When SnO(001) on a Se(10-10) substrate is calculated with r2SCAN+rVV10 with HSE06 band edges, the VBO (SnO relative to Se) is 0.933 eV and the CBO (SnO relative to Se) is -0.400 eV.
We ran r2SCAN+rVV10 with HSE06 band edges on SrO(100) on an orthorhombic perovskite BaTiO3(100) substrate and found that its VBO (SrO relative to BaTiO3) is 0.221 eV and its CBO (SrO relative to BaTiO3) is 1.48 eV.
When MoSe2(0001) on a Ba3V2O8(0001) substrate is calculated with r2SCAN+rVV10 with HSE06 band edges, the VBO (MoSe2 relative to Ba3V2O8) is 0.486 eV and the CBO (MoSe2 relative to Ba3V2O8) is -3.45 eV.
When Fm-3m SrO(100) on R-3 ZnTiO3(10-14), fit 2 is calculated with r2SCAN+rVV10 with HSE06 band edges, the VBO (SrO relative to ZnTiO3) is 2.14 eV and the CBO (SrO relative to ZnTiO3) is 2.15 eV.
When t-ZrO2(001) on a CuGaS2(110) substrate, lattice match 2 is calculated with r2SCAN+rVV10 with HSE06 band edges, the VBO (ZrO2 relative to CuGaS2) is -3.03 eV and the CBO (ZrO2 relative to CuGaS2) is 0.478 eV.
When WO3(001) on a CdP2(100) substrate is calculated with r2SCAN+rVV10 with HSE06 band edges, the VBO (WO3 relative to CdP2) is -2.01 eV and the CBO (WO3 relative to CdP2) is -2.46 eV.
When P3121 GaPO4(0001) on P3121 AlPO4(0001) is calculated with r2SCAN+rVV10 with HSE06 band edges, the VBO (GaPO4 relative to AlPO4) is -0.0959 eV and the CBO (GaPO4 relative to AlPO4) is -1.22 eV.
When P63/mmc BN(0001) on R-3m RbLaO2(10-14), fit 2 is calculated with r2SCAN+rVV10 with HSE06 band edges, the VBO (BN relative to RbLaO2) is -2.18 eV and the CBO (BN relative to RbLaO2) is -1.40 eV.
We ran r2SCAN+rVV10 with HSE06 band edges on Fm-3m Na2S(111) on C2/c LaNbO4(22-1) and found that its VBO (Na2S relative to LaNbO4) is 2.13 eV and its CBO (Na2S relative to LaNbO4) is 0.459 eV.
We ran r2SCAN+rVV10 with HSE06 band edges on Na2S(111) on a Si(111) substrate and found that its VBO (Na2S relative to Si) is -2.39 eV and its CBO (Na2S relative to Si) is 0.0765 eV.
When LiCl(100) on a Sr3SiO5(100) substrate is calculated with r2SCAN+rVV10 with HSE06 band edges, the VBO (LiCl relative to Sr3SiO5) is -2.14 eV and the CBO (LiCl relative to Sr3SiO5) is 0.145 eV.
We ran r2SCAN+rVV10 with HSE06 band edges on SiO2(001) [I-42d] on a Ge(111) substrate and found that its VBO (SiO2 relative to Ge) is -4.14 eV and its CBO (SiO2 relative to Ge) is 3.02 eV.
When Ia-3d Y3Al5O12(110) on Pm-3m BaSnO3(110) is calculated with r2SCAN+rVV10 with HSE06 band edges, the VBO (Y3Al5O12 relative to BaSnO3) is -0.179 eV and the CBO (Y3Al5O12 relative to BaSnO3) is 3.48 eV.
When CdCl2(0001) on a Si(111) substrate is calculated with r2SCAN+rVV10 with HSE06 band edges, the VBO (CdCl2 relative to Si) is -3.67 eV and the CBO (CdCl2 relative to Si) is 0.0746 eV.
We ran r2SCAN+rVV10 with HSE06 band edges on Fm-3m ZrO2(110) on P2/c GdTaO4(001) (remark: 4f levels left out) and found that its VBO (ZrO2 relative to GdTaO4) is 0.775 eV and its CBO (ZrO2 relative to GdTaO4) is 0.168 eV.
We ran r2SCAN+rVV10 with HSE06 band edges on BaO(100) on a Ba3P2O8(01-15) substrate and found that its VBO (BaO relative to Ba3P2O8) is 2.17 eV and its CBO (BaO relative to Ba3P2O8) is -1.67 eV.
When AlGaAs2(112) [zincblende (110)] on a SnSe2(0001) substrate is calculated with r2SCAN+rVV10 with HSE06 band edges, the VBO (AlGaAs2 relative to SnSe2) is 0.363 eV and the CBO (AlGaAs2 relative to SnSe2) is 0.844 eV.
We ran r2SCAN+rVV10 with HSE06 band edges on CuBS2(101) on a NiSi3P4(100) substrate and found that its VBO (CuBS2 relative to NiSi3P4) is -0.550 eV and its CBO (CuBS2 relative to NiSi3P4) is 1.27 eV.
We ran r2SCAN+rVV10 with HSE06 band edges on LiF(100) on a cubic SrZrO3(100) substrate and found that its VBO (LiF relative to SrZrO3) is -3.26 eV and its CBO (LiF relative to SrZrO3) is 3.74 eV.
When Pm-3m CsCl(110) on P3121 BaZnO2(10-10), fit 4 is calculated with r2SCAN+rVV10 with HSE06 band edges, the VBO (CsCl relative to BaZnO2) is -1.53 eV and the CBO (CsCl relative to BaZnO2) is 1.08 eV.
When t-ZrO2(101) on a SbI3(0001) substrate is calculated with r2SCAN+rVV10 with HSE06 band edges, the VBO (ZrO2 relative to SbI3) is -1.73 eV and the CBO (ZrO2 relative to SbI3) is 1.78 eV.
We ran r2SCAN+rVV10 with HSE06 band edges on P-3m1 HfS2(0001) on Fm-3m Mg2Sn(111) and found that its VBO (HfS2 relative to Mg2Sn) is -1.76 eV and its CBO (HfS2 relative to Mg2Sn) is 0.0465 eV.
We ran r2SCAN+rVV10 with HSE06 band edges on GaS(0001) on a PtS(100) substrate and found that its VBO (GaS relative to PtS) is -1.47 eV and its CBO (GaS relative to PtS) is -0.758 eV.
When SrF2(111) on a PrOI(001) substrate is calculated with r2SCAN+rVV10 with HSE06 band edges (remark: 4f levels left out), the VBO (SrF2 relative to PrOI) is -2.68 eV and the CBO (SrF2 relative to PrOI) is 2.07 eV.
We ran r2SCAN+rVV10 with HSE06 band edges on NaMgF3(010) on a Sr2TiO4(001) substrate and found that its VBO (NaMgF3 relative to Sr2TiO4) is -3.85 eV and its CBO (NaMgF3 relative to Sr2TiO4) is 2.22 eV.
When BaO(100) on a TbN(100) substrate is calculated with r2SCAN+rVV10 with HSE06 band edges (remark: 4f levels left out), the VBO (BaO relative to TbN) is -1.42 eV and the CBO (BaO relative to TbN) is 1.08 eV.
When MgO(100) on a BaSe(100) substrate is calculated with r2SCAN+rVV10 with HSE06 band edges, the VBO (MgO relative to BaSe) is -1.61 eV and the CBO (MgO relative to BaSe) is 2.42 eV.
We ran r2SCAN+rVV10 with HSE06 band edges on SrHfO3(001) on a ThO2(110) substrate and found that its VBO (SrHfO3 relative to ThO2) is -0.290 eV and its CBO (SrHfO3 relative to ThO2) is -0.579 eV.
When GdAlO3(100) on a LaOF(100) substrate is calculated with r2SCAN+rVV10 with HSE06 band edges (remark: 4f levels left out), the VBO (GdAlO3 relative to LaOF) is -0.906 eV and the CBO (GdAlO3 relative to LaOF) is -0.463 eV.
We ran r2SCAN+rVV10 with HSE06 band edges on Fm-3m YN(100) on I4/mmm SrO2(001) and found that its VBO (YN relative to SrO2) is 1.92 eV and its CBO (YN relative to SrO2) is -1.72 eV.
We ran r2SCAN+rVV10 with HSE06 band edges on AlPO4(0001) on a SnO2(101) substrate and found that its VBO (AlPO4 relative to SnO2) is -0.825 eV and its CBO (AlPO4 relative to SnO2) is 4.16 eV.
When hexagonal BN(0001) on a GaPO4(0001) substrate is calculated with r2SCAN+rVV10 with HSE06 band edges, the VBO (BN relative to GaPO4) is 2.42 eV and the CBO (BN relative to GaPO4) is 1.22 eV.